DFT results

Formula; System; Functional; Remark; Result
H/Si0.5Ge0.5(100)-(2×1) at a coverage of one H on each dimer atom; etch step (*Ge)(*Si)(*SiH)Ge(OH) + H2O(g) → (*Ge)(*SiH)Ge(OH)2 + *SiH (H2O breaking the Ge-Si back bond), at the Ge that starts bonded to O at 1.81, Si at 2.40, Si at 2.48 and Ge at 2.45 Å, whose 2.40 Å bond breaks, 1.22 nm² cell; r²SCAN+rVV10; "its k-points omit Γ, so the gap may be too wide; one random arrangement of the alloy"; "highest occupied orbital energy of the initial slab on the absolute vacuum scale -5.05 eV; vacuum-referenced lowest unoccupied eigenvalue of the slab prior to the step -3.40 eV"
(101) surface of α-cristobalite SiO2 with 4.9 Q³ silanols per nm²; "reaction O-InMe2* + N2O → O-InMe(OMe)* + N2 (oxidant's insertion; following O-H* + InMe3 → O-InMe2* + CH4; the grafted In is bonded to one O and one OH of the surface), 1.63 nm² cell"; r²SCAN+rVV10; -; "top of the slab's occupied states referenced to vacuum before the step -6.59 eV; lowest unoccupied eigenvalue of the slab prior to the step (E_vac = 0) -1.40 eV; change in outward dipole moment per cell from the initial surface to the transition state 0.05 e Å"
Si(100)-(2×1), with one Cl on each dimer atom; "etch step Cl(g) → Cl (on the site's own Si), with the surface's Ge-Si parted (the first reaction of Cl• near the Si-Si back bond of (*Ge)(*Si)SiCl2; once the site has reacted with 1 Cl2; Ge in place of one of the site's Si neighbours), 1.18 nm² cell"; r²SCAN+rVV10; "includes the strain of a crowded layer; its k-points omit Γ, so the gap may be too wide"; "highest occupied orbital energy of the initial slab on the absolute vacuum scale -6.11 eV; vacuum-referenced lowest unoccupied eigenvalue of the slab prior to the step -4.62 eV"